Computed values

crystal & space group & theory & result \\
\hline
Ni$_{5}$Sb(PO$_{4}$)$_{6}$ & R3, rhombohedral & r2SCAN+U & separation of the two highest valence bands in the VBM spin channel 0.00 eV \\
VPd$_{12}$Zn$_{3}$ & P4/mmm, tetragonal & DFT-r2SCAN & magnetic moment per atom 0.00 μB/atom \\
La$_{3}$Ru$_{4}$Si$_{12}$ & Cmce, orthorhombic & DFT-r2SCAN & per-atom electron population of the occupied Si(3p) states 2.6; DOS-weighted average of E − E$_{F}$ over occupied Si 3p states -4.23 eV \\
MgHfPd2Cu2Al2 & P-4m2 & DFT-r2SCAN & N(E$_{F}$) including spin-orbit coupling 0.38 per eV per atom \\